| Compound | Symmetry | Case | Method | Remark | Surface energy per unit area [J m-2] |
|---|---|---|---|---|---|
| zircon-type NbBO4 (112) surface | - | - | r2SCAN | - | 0.97 |
| Hg4Te3S | P-4m2 | (100) surface | r2SCAN | - | 0.15 |
| tau-boride Ni20AlB14 (111) surface | - | spin-paired calculation | r2SCAN | - | 2.15 |
| TlSc3N2 | P63/mmc | (10-11) surface | r²SCAN+rVV10 | - | 1.68 |
| Fe5Al4Si (31-1) surface | C2/m | - | r2SCAN | - | 1.63 |
| AgIn2 (110) surface | Fm-3m | - | r2SCAN | - | 0.63 |
| Ag2CdGeTe3Se | P1 | (010) surface | r2SCAN | - | 0.26 |
| Rb16Hg7MnF32 (100) surface | P4/mmm | - | r2SCAN | - | 0.25 |
| Fe7Co (310) surface | Im-3m | - | r2SCAN | - | 2.59 |
| AgSn2As3 (010) surface | Cc | - | r²SCAN+rVV10 | - | 0.67 |
| CdZn3Ge4N8 (110) surface | P1 | - | r²SCAN+rVV10 | may be polar | 2.06 |
| ZnSnBi2 (100) surface | I-42d | - | r2SCAN | - | 0.51 |
| CaAcIn (11-22) surface | P63/mmc | - | PBEsol | - | 0.93 |
| TaFeSi2 (001) surface | Immm | - | r2SCAN | - | 2.25 |
| Cr4Al | I4/m | (101) surface | r2SCAN | - | 2.44 |
| Hf2Ni6Pt (110) surface | C2/m | spin-paired calculation | r2SCAN | - | 2.33 |
| Sc4CN (11-1) surface | P2/m | - | r2SCAN | - | 1.27 |
| Cd2Ga2O5 (11-20) surface | R3m | - | r2SCAN | - | 0.55 |
| PdAu6 (11-23) surface | R-3m | - | PBEsol | - | 1.29 |
| Cu2O | Pn-3m | (221) surface | r2SCAN | - | 0.86 |
| Ca3AsP2 (11-20) surface | P-62m | - | r2SCAN | - | 0.80 |
| Ba6Ru3O14 (10-10) surface | P3 | - | r2SCAN | - | 0.42 |
| Rb2SnSi3O9 | P63/m | (10-10) surface | r2SCAN | may be polar | 1.89 |
| TaNb6In (211) surface | Pm-3 | - | r2SCAN | - | 2.38 |